Simulation summary

We ran MS2 on SnNi2Ti (space group Fm-3m, #225) (using the ScNi2Sn cell parameters) and found that its density of states within about 0.2 eV of the Fermi level is 0.640 states/eV per atom, its mean Fermi velocity is 3.461 10⁵ m/s and its largest spin moment on one atom is 0.000 μB. We ran PBE on hafnium monoboride (space group Fm-3m, #225) (using the HfC cell parameters) and found that its density of states within about 0.2 eV of the Fermi level is 0.492 states/eV per atom and its mean Fermi velocity is 7.279 10⁵ m/s.